At the PBEsol ΔSCF on HSE06 geometries level, a Hf atom (bonded to 5 O at 1.94 to 2.35 Å; 1.9 Å from the defect's centre; 1.3 Å into the monoclinic HfO2 from the interface) at an O vacancy (charge -1; spin moment 1 μB; 2.5 Å into the monoclinic HfO2 from the interface) in a stack of monoclinic HfO2(001) on amorphous SiO2 (remark: atoms' shifts narrowly missed their lab check; one small model of the interface; the frozen core made Hf's shifts 21% too large in test molecules) shows an initial-state binding-energy shift ΔE_init of Hf 4f w.r.t. the interior average of pristine monoclinic-phase HfO₂ of -0.98 eV and a final-state component of the Hf 4f CLS vs. the mean line in the interior of pristine m-HfO₂ of -0.59 eV.